When cubic Laves phase HfNi2 is calculated with r2SCAN, the calculated E_gap is 0.0 eV. When RbAg2NbS4 (space group Pma2, #28) is calculated with r2SCAN+rVV10, the calculated lowest direct bandgap is 1.99 eV. When BaHgSiTe4 (space group I222) is calculated with r2SCAN, the heat of formation is -0.7 eV/atom. We ran r2SCAN+rVV10 on Pb2CuO2Br (space group C2/m, #12) and found that its V/N is 22 Å^3/atom.